Simulation summary

Compound, Space group, Case, Theory, Remark, Result
trigonal Zr6TlAl6C9Sb2, P-3m1, -, r²SCAN+rVV10, -, area-averaged γ of the equilibrium crystal shape (ECS) 0.83 J/m²; relative area of the most exposed facet family in the Wulff construction 71 %; Wulff shape flatness 4.58; elongation of the equilibrium crystal shape 1; formation energy of a 5 nm nanoparticle -0.477 eV per atom
Pb2MoO5, C2/m, -, DFT (r2SCAN), -, area-averaged γ of the equilibrium crystal shape (ECS) 0.30 J/m²; relative area of the most exposed facet family in the Wulff construction 54 %; Wulff shape flatness 1.31; elongation of the equilibrium crystal shape 1.24; Wulff crystal sphericity 0.88; formation energy of a 5 nm nanoparticle -1.752 eV per atom
B7AsO12, P21/c, -, DFT (r2SCAN), with most of the surface rearranged, area-averaged γ of the equilibrium crystal shape (ECS) 0.17 J/m²; relative area of the most exposed facet family in the Wulff construction 44 %; Wulff shape flatness 1.86
triclinic Hf4TeO10, P-1, -, DFT (r2SCAN), -, area-averaged γ of the equilibrium crystal shape (ECS) 0.85 J/m²; relative area of the most exposed facet family in the Wulff construction 43 %; Wulff shape flatness 1.92; elongation of the equilibrium crystal shape 1.3; Wulff crystal sphericity 0.81; formation energy of a 5 nm nanoparticle -3.107 eV per atom
trigonal Na2Ti4O9, P-3c1, face: (0 0 1), DFT (r2SCAN), -, area-averaged γ of the equilibrium crystal shape (ECS) 0.72 J/m²; relative area of the most exposed facet family in the Wulff construction 42 %; Wulff shape flatness 2.2; elongation of the equilibrium crystal shape 1; Wulff crystal sphericity 0.83; formation energy of a 5 nm nanoparticle -3.001 eV per atom
tetragonal BaB2S, P4/nmm, -, r²SCAN+rVV10, -, area-averaged γ of the equilibrium crystal shape (ECS) 0.62 J/m²; relative area of the most exposed facet family in the Wulff construction 65 %; Wulff shape flatness 3.61; elongation of the equilibrium crystal shape 1; Wulff crystal sphericity 0.69; formation energy of a 5 nm nanoparticle -1.114 eV per atom
hexagonal CsHf2N3, P63/mmc, -, DFT (r2SCAN), -, area-averaged γ of the equilibrium crystal shape (ECS) 0.40 J/m²; relative area of the most exposed facet family in the Wulff construction 76 %; elongation of the equilibrium crystal shape 1
YFe5Ge, P4/nmm, -, DFT (r2SCAN), -, area-averaged γ of the equilibrium crystal shape (ECS) 1.29 J/m²; relative area of the most exposed facet family in the Wulff construction 50 %; Wulff shape flatness 2.12; elongation of the equilibrium crystal shape 1; Wulff crystal sphericity 0.83; formation energy of a 5 nm nanoparticle -0.030 eV per atom